Computed values

r2SCAN meta-GGA run on Co2 Ge3 Y3 in Cmcm finished: root mean square displacement (RMSD) of Ge along the crystallographic a axis at 298 K = 0.069 Å, √⟨u_b²⟩ of Ge at 298 K = 0.083 Å, u_rms of Ge along c at 298 K = 0.076 Å
r2SCAN+U run on LiFeGe2O6 in C2/c finished: root mean square displacement (RMSD) of Li along the crystallographic a axis at 298 K = 0.153 Å, √⟨u_b²⟩ of Li at 298 K = 0.133 Å, u_rms of Li along c at 298 K = 0.121 Å, root mean square displacement (RMSD) of Fe along the crystallographic a axis at 298 K = 0.072 Å, √⟨u_b²⟩ of Fe at 298 K = 0.072 Å, u_rms of Fe along c at 298 K = 0.071 Å
r2SCAN meta-GGA run on Na2 O3 S2 in P2_1/c finished: root mean square displacement (RMSD) of Na along the crystallographic a axis at 298 K = 0.150 Å, √⟨u_b²⟩ of Na at 298 K = 0.150 Å, u_rms of Na along c at 298 K = 0.135 Å, root mean square displacement (RMSD) of S along the crystallographic a axis at 298 K = 0.117 Å, √⟨u_b²⟩ of S at 298 K = 0.126 Å, u_rms of S along c at 298 K = 0.121 Å
r2SCAN+rVV10 run on Ag1 Cu1 In2 Te4 in I-4 finished: u_rms of Te along c at 298 K = 0.124 Å, root-mean-square displacement of tellurium perpendicular to the c axis at 298 K = 0.123 Å
r2SCAN+rVV10 run on Ca3TeSe2 in P-3m1 finished: u_rms of Ca along c at 298 K = 0.099 Å, root-mean-square displacement of calcium perpendicular to the c axis at 298 K = 0.098 Å, u_rms of Te along c at 298 K = 0.091 Å, root-mean-square displacement of tellurium perpendicular to the c axis at 298 K = 0.093 Å, u_rms of Se along c at 298 K = 0.093 Å, root-mean-square displacement of selenium perpendicular to the c axis at 298 K = 0.092 Å
r2SCAN+U run on La3 Mo1 O7 in P2_12_12_1 finished: root mean square displacement (RMSD) of La along the crystallographic a axis at 298 K = 0.083 Å, √⟨u_b²⟩ of La at 298 K = 0.071 Å, u_rms of La along c at 298 K = 0.070 Å, root mean square displacement (RMSD) of Mo along the crystallographic a axis at 298 K = 0.069 Å, √⟨u_b²⟩ of Mo at 298 K = 0.056 Å, u_rms of Mo along c at 298 K = 0.060 Å
r2SCAN meta-GGA run on La1 Ni1 Si1 in I4_1md finished: u_rms of La along c at 298 K = 0.093 Å, root-mean-square displacement of lanthanum perpendicular to the c axis at 298 K = 0.093 Å, u_rms of Ni along c at 298 K = 0.094 Å, root-mean-square displacement of nickel perpendicular to the c axis at 298 K = 0.097 Å, u_rms of Si along c at 298 K = 0.090 Å, root-mean-square displacement of silicon perpendicular to the c axis at 298 K = 0.094 Å
r2SCAN meta-GGA run on olivine-type CaYGaO4 finished: root mean square displacement (RMSD) of Ca along the crystallographic a axis at 298 K = 0.086 Å, √⟨u_b²⟩ of Ca at 298 K = 0.073 Å, u_rms of Ca along c at 298 K = 0.076 Å, root mean square displacement (RMSD) of Y along the crystallographic a axis at 298 K = 0.063 Å, √⟨u_b²⟩ of Y at 298 K = 0.070 Å, u_rms of Y along c at 298 K = 0.069 Å
r2SCAN meta-GGA run on Ag1 Ba1 F1 Se1 in P4/nmm finished: u_rms of Ag along c at 298 K = 0.142 Å, root-mean-square displacement of silver perpendicular to the c axis at 298 K = 0.158 Å, u_rms of Ba along c at 298 K = 0.108 Å, root-mean-square displacement of barium perpendicular to the c axis at 298 K = 0.095 Å, u_rms of Se along c at 298 K = 0.117 Å, root-mean-square displacement of selenium perpendicular to the c axis at 298 K = 0.104 Å
r2SCAN meta-GGA run on grossite (CaAl4O7) finished: root mean square displacement (RMSD) of Ca along the crystallographic a axis at 298 K = 0.080 Å, √⟨u_b²⟩ of Ca at 298 K = 0.083 Å, u_rms of Ca along c at 298 K = 0.076 Å, root mean square displacement (RMSD) of Al along the crystallographic a axis at 298 K = 0.070 Å, √⟨u_b²⟩ of Al at 298 K = 0.068 Å, u_rms of Al along c at 298 K = 0.066 Å
r2SCAN meta-GGA run on N3 Sc1 Ti2 in Immm finished: root mean square displacement (RMSD) of N along the crystallographic a axis at 298 K = 0.058 Å, √⟨u_b²⟩ of N at 298 K = 0.058 Å, u_rms of N along c at 298 K = 0.058 Å
r2SCAN meta-GGA run on Cu2 Ge1 Hg1 S1 Se3 in Cm finished: root mean square displacement (RMSD) of Ge along the crystallographic a axis at 298 K = 0.101 Å, √⟨u_b²⟩ of Ge at 298 K = 0.093 Å, u_rms of Ge along c at 298 K = 0.099 Å, root mean square displacement (RMSD) of Se along the crystallographic a axis at 298 K = 0.112 Å, √⟨u_b²⟩ of Se at 298 K = 0.101 Å, u_rms of Se along c at 298 K = 0.114 Å
r2SCAN meta-GGA run on F1 Mo1 O4 Sm1 in P2_1/c finished: root mean square displacement (RMSD) of Sm along the crystallographic a axis at 298 K = 0.079 Å, √⟨u_b²⟩ of Sm at 298 K = 0.083 Å, u_rms of Sm along c at 298 K = 0.070 Å, root mean square displacement (RMSD) of Mo along the crystallographic a axis at 298 K = 0.082 Å, √⟨u_b²⟩ of Mo at 298 K = 0.075 Å, u_rms of Mo along c at 298 K = 0.080 Å
r2SCAN meta-GGA run on alpha-BaCu2Se2 finished: root mean square displacement (RMSD) of Ba along the crystallographic a axis at 298 K = 0.111 Å, √⟨u_b²⟩ of Ba at 298 K = 0.093 Å, u_rms of Ba along c at 298 K = 0.094 Å, root mean square displacement (RMSD) of Cu along the crystallographic a axis at 298 K = 0.135 Å, √⟨u_b²⟩ of Cu at 298 K = 0.135 Å, u_rms of Cu along c at 298 K = 0.129 Å
r2SCAN meta-GGA run on Cu2 S1 Te2 Zr1 in C2/m finished: root mean square displacement (RMSD) of Cu along the crystallographic a axis at 298 K = 0.119 Å, √⟨u_b²⟩ of Cu at 298 K = 0.116 Å, u_rms of Cu along c at 298 K = 0.112 Å, root mean square displacement (RMSD) of Zr along the crystallographic a axis at 298 K = 0.088 Å, √⟨u_b²⟩ of Zr at 298 K = 0.091 Å, u_rms of Zr along c at 298 K = 0.091 Å
r2SCAN+U run on Co1 La1 O6 Te1 in P312 finished: u_rms of La along c at 298 K = 0.063 Å, root-mean-square displacement of lanthanum perpendicular to the c axis at 298 K = 0.082 Å, u_rms of Co along c at 298 K = 0.068 Å, root-mean-square displacement of cobalt perpendicular to the c axis at 298 K = 0.057 Å, u_rms of Te along c at 298 K = 0.064 Å, root-mean-square displacement of tellurium perpendicular to the c axis at 298 K = 0.056 Å
r2SCAN meta-GGA run on Ba1 Nb7 O9 in P4/mmm finished: u_rms of Ba along c at 298 K = 0.077 Å, root-mean-square displacement of barium perpendicular to the c axis at 298 K = 0.083 Å, u_rms of Nb along c at 298 K = 0.055 Å, root-mean-square displacement of niobium perpendicular to the c axis at 298 K = 0.051 Å, u_rms of O along c at 298 K = 0.067 Å, root-mean-square displacement of oxygen perpendicular to the c axis at 298 K = 0.071 Å
r2SCAN+U run on NaCo(SO4)F·2H2O in P2_1/m finished: root mean square displacement (RMSD) of H along the crystallographic a axis at 298 K = 0.189 Å, √⟨u_b²⟩ of H at 298 K = 0.179 Å, u_rms of H along c at 298 K = 0.165 Å, root mean square displacement (RMSD) of S along the crystallographic a axis at 298 K = 0.094 Å, √⟨u_b²⟩ of S at 298 K = 0.101 Å, u_rms of S along c at 298 K = 0.085 Å
r2SCAN+U run on Mn2 O6 Zn1 in P-31m finished: u_rms of Zn along c at 298 K = 0.089 Å, root-mean-square displacement of zinc perpendicular to the c axis at 298 K = 0.083 Å, u_rms of Mn along c at 298 K = 0.073 Å, root-mean-square displacement of manganese perpendicular to the c axis at 298 K = 0.072 Å, u_rms of O along c at 298 K = 0.093 Å, root-mean-square displacement of oxygen perpendicular to the c axis at 298 K = 0.080 Å
r2SCAN meta-GGA run on N1 Ta2 Zr1 in P4/nmm finished: u_rms of Zr along c at 298 K = 0.061 Å, root-mean-square displacement of zirconium perpendicular to the c axis at 298 K = 0.060 Å, u_rms of Ta along c at 298 K = 0.060 Å, root-mean-square displacement of tantalum perpendicular to the c axis at 298 K = 0.061 Å, u_rms of N along c at 298 K = 0.064 Å, root-mean-square displacement of nitrogen perpendicular to the c axis at 298 K = 0.067 Å
r2SCAN meta-GGA run on Ba1 O7 V2 Zn1 in P2_1/c finished: root mean square displacement (RMSD) of V along the crystallographic a axis at 298 K = 0.092 Å, √⟨u_b²⟩ of V at 298 K = 0.096 Å, u_rms of V along c at 298 K = 0.101 Å, root mean square displacement (RMSD) of O along the crystallographic a axis at 298 K = 0.128 Å, √⟨u_b²⟩ of O at 298 K = 0.120 Å, u_rms of O along c at 298 K = 0.130 Å
r2SCAN meta-GGA run on ordered In0.5Ga0.5N in Pmc2_1 finished: root mean square displacement (RMSD) of In along the crystallographic a axis at 298 K = 0.065 Å, √⟨u_b²⟩ of In at 298 K = 0.066 Å, u_rms of In along c at 298 K = 0.069 Å, root mean square displacement (RMSD) of Ga along the crystallographic a axis at 298 K = 0.065 Å, √⟨u_b²⟩ of Ga at 298 K = 0.062 Å, u_rms of Ga along c at 298 K = 0.063 Å
r2SCAN meta-GGA run on F7 Sm1 Zr1 in P2_1 finished: root mean square displacement (RMSD) of F along the crystallographic a axis at 298 K = 0.150 Å, √⟨u_b²⟩ of F at 298 K = 0.155 Å, u_rms of F along c at 298 K = 0.123 Å
r2SCAN+rVV10 run on Cl4 Cs1 Rb2 Tl1 in P2/m finished: root mean square displacement (RMSD) of Cs along the crystallographic a axis at 298 K = 0.184 Å, √⟨u_b²⟩ of Cs at 298 K = 0.177 Å, u_rms of Cs along c at 298 K = 0.176 Å, root mean square displacement (RMSD) of Rb along the crystallographic a axis at 298 K = 0.182 Å, √⟨u_b²⟩ of Rb at 298 K = 0.173 Å, u_rms of Rb along c at 298 K = 0.186 Å